Calculated properties

## reactant complex of the gas-phase oxidative addition MoHCp(CO)2 + H2O → MoH2Cp(OH)(CO)2, spin-zero state
ωB97X-D3(BJ) results
O-H internuclear distance for the bond broken in going from reactants to products: 0.97 Å
Mayer bond order of the O–H bond broken in the reaction: 0.95
molybdenum–oxygen distance for the bond that the reaction forms: 2.31 Å
Mayer bond order (MBO) of the Mo–O bond created during the reaction: 0.32
molybdenum–hydrogen distance for the bond that the reaction forms: 2.68 Å
Mayer bond order (MBO) of the Mo–H bond created during the reaction: 0.02

## Sn_n cluster (n = 5) on a 4H-SiC(0001) slab with all top Si atoms singly H-terminated, lowest-energy isomer identified, without surface reaction
rev-vdW-DF2 results
remark: the same calculation in r2SCAN+rVV10 missed its lab check; the program warned about an electronic state
per-atom atomization energy of the supported cluster, to free atoms and the bare surface: 2.57 eV

## a-In–Ga–Zn–O with cation ratio In:Ga:Zn = 2:3:1, O atom (neighbours Ga at 1.80 Å (which has 4 O), Ga at 1.89 Å (4 O), Zn at 2.14 Å (5 O)), undefected host, quenched structure no. 7, broadening width 1 eV, energies corrected to reproduce the experimental peak in ZnO
LAK with a full core hole on r2SCAN geometries results
remark: such values missed their lab check; a learned potential made the glass
photon energy at which the O K-edge absorption cross section first reaches 0.25 Mb: 532.14 eV
absorption-weighted mean photon energy ⟨E⟩ at the O K edge from 528 to 548 eV: 538.57 eV
X-ray absorption peak energy Ep (O K edge, 1st of 3 peaks): 534.4 eV
O K-edge absorption peak energy (2nd of 3 peaks): 537.5 eV
position of the 3rd of 3 oxygen K-edge X-ray absorption peaks: 545.2 eV

## NiCl* on Ni/Si-terminated NiSi(111) with Si* preadsorbed at 2.6 nm⁻², simulation cell of 1.16 nm² in the surface plane
rev-vdW-DF2 results
remark: this method missed its lab check on clean surfaces
formation energy w.r.t. Ni(s) + HCl(g) + H2(g): -1.55 eV
adsorption energy penalty vs. the clean surface (positive = weaker binding): 0.35 eV

## hydroxylated α-Al2O3(1-102) (terminal OH: 4.1 per nm², bridging OH: 4.1 per nm²), ordered monolayer of the aminosilane C8H21NSi (O-H* + R-SiMe2(NMe2) → O-SiMe2R* + HNMe2, R = butyl), 2.74 molecules/nm², 2 per cell
rev-vdW-DF2 results
remark: this kind of calculation missed its lab check; such tilts were far too large
average chain tilt angle with respect to the surface normal: 30 deg

## monoclinic (P21/c) Hf0.5Zr0.5O2 with Ta on 12.5% of cation sites and N on 6.25% of anion sites, fully relaxed Hf14Zr14Ta4O60N4 supercell, one special quasi-random structure
r2SCAN+rVV10 results
remark: not checked against measurements
ΔE vs. Pca2_1: -51.1 meV per formula unit

## S diffusion in bulk hcp Ru
DFT (PBEsol) results
remark: the same calculation in r2SCAN missed its lab check
E(substitutional S) − E(most stable S state there): 0.00 eV
excess energy of the S_Ru–V_Ru defect complex over the most favorable S state there: 2.05 eV
relative stability of the S interstitial/interstitialcy (energy above the lowest-energy S state there): 2.24 eV

## clean InP(110) surface, C atom (bonded to 3 H and N; one of 8 alike) of intact adsorbed Hf(NMe2)4, adsorbed at an areal density of 0.68/nm²
r2SCAN ΔSCF on r2SCAN+rVV10 geometries results
remark: not checked against measurements
C 1s binding-energy shift relative to gas-phase Hf(NMe2)4 (C bonded to 3 H and N), averaged over 8 atoms of this kind: -0.51 eV
initial-state part of the C 1s shift relative to C bonded to 3 H and N in gaseous Hf(NMe2)4, a mean over 8 such atoms: 1.10 eV
final-state (screening) contribution to the C 1s core-level shift relative to C bonded to 3 H and N in gaseous Hf(NMe2)4, a mean over 8 such atoms: -1.61 eV

## first intermediate of Si-N bond cleavage in the SiCN cluster model SiF3-N(CH3)2 by HF in the presence of H3O⁺ in aqueous solution, 3 further explicit waters, etchant at 1 mol/L, its parts already together, associative path; at this point: adduct
ωB97M-V/SMD//B3LYP-D4 results
Wiberg bond order between the central Si and the leaving N: 0.47
intrinsic atomic orbital (IAO) charge on the Si center: 2.06 e
leaving-nitrogen IAO charge: -0.49 e

## B-Nb2O5 (C2/c), interstitial K, with the pure elements as reservoirs
rev-vdW-DF2 with HSE06 band edges results
remark: a lower state may be missing; not checked against measurements
formation energy with the Fermi level at midgap: -0.36 eV
stable charge state q at midgap EF: 1 e

## thermal ALD of CuAl2 on Al-terminated θ-CuAl2(001) from [Cu(Me-amd)]2, then Al(CH3)2Cl, then H2, doses: 10 Pa for 2 s then 100 Pa for 10 s then 100 Pa for 10 s, with 5 s purges, Me-amd: N,N'-dimethylacetamidinate
a mean-field microkinetic model on RPBE//rev-vdW-DF2 (worse than guessing on published processes) results
remark: this model missed its lab check; growth from the precursor alone may be false; the precursor already loosens a ligand as it lands; the model has no sink for the precursor's carbon, so any that stays limits growth; saturation is unsure, as dense layers rebuild the surface; no growth of CuAl2, with solid C favoured; that may be false, as this functional puts deposition too far uphill; not yet steady; deposition starts late, within 200 more cycles
net Al deposition per ALD cycle at 200 °C: 0.013 atoms/nm²
net Cu deposition per ALD cycle at 200 °C: 0.00 atoms/nm²

## elementary step Al(CH3)3* → Al(CH3)2* + CH3* on Al3Sc(111) (Al/Sc termination) precovered with 8.6 CH3 per nm², simulation cell of 1.16 nm² in the surface plane
RPBE//rev-vdW-DF2 results
remark: the barrier may be too high, as the path starts above the reactants' lowest state
activation barrier for the back reaction starting from separately adsorbed products: 0.85 eV
energy of the activated complex relative to the reactant in the gas phase: 3.02 eV

## Pd at the Rh/TiN coincidence phase boundary with (111) planes facing each other and Ti-terminated TiN, one solute atom per 1.00 nm², with TiN strained -0.4% and -0.4% to fit a 16:13 surface-cell match at 13.9° rotation
r2SCAN meta-GGA results
remark: this method missed its lab check; an idealized interface, with no sites tried inside the TiN; the conductor would break within itself first
Rice-Wang strengthening energy per solute atom (positive = strengthening, negative = embrittling), solute remaining on the TiN surface: -0.79 eV
ΔW_sep/A, solute on the TiN fracture surface: -0.13 J/m²

## bare Mo(110), surface Mo atom (bonded to H and 10 Mo; level with the adsorbate-free surface's top heavy atom; one of 2 alike) beside reacted NiCp2 (split into C10H9Ni (on Mo) and H (on Mo)), coverage 0.89 per nm²
RPBE ΔSCF on r2SCAN+rVV10 geometries results
remark: its lab check passed, but had no case like this; other products may be lower
Mo 3d5/2 core-level binding energy relative to EF (calibrated against one experimental peak): 227.69 eV
Mo 3d5/2 binding energy shift relative to the substrate peak: -0.21 eV

## (0001) surface of LaF3, ligand transfer F* + AlCl(CH3)2 → CH3* + AlFCl(CH3), which hands CH3 to a top La atom (originally bonded to 9 F; already with 1 CH3 in place of as many F), lateral cell area of 1.33 nm²
r2SCAN+rVV10 results
remark: this method missed its lab check on barriers; a higher saddle may lie on the way; a lower path may exist; the ligand ends on another atom
overall barrier including desorption (largest rise from any state to a later one): 2.89 eV

## initially clean Al(100) with 18.9 Cl atoms added per nm², recoil ejection of AlCl2 from the surface, outward momentum normal to the surface imparted to the entire AlCl2 moiety, attached via 2 Al–Cl bonds with its Al lying 1.30 Å beneath the topmost atom, 1.27 nm² simulation cell, 0 K
r2SCAN+rVV10 on r2SCAN geometries results
remark: the same calculation in r2SCAN missed its lab check on differences between elements' cohesive energies
neutral AlCl2 removal energy at frozen geometry: 2.78 eV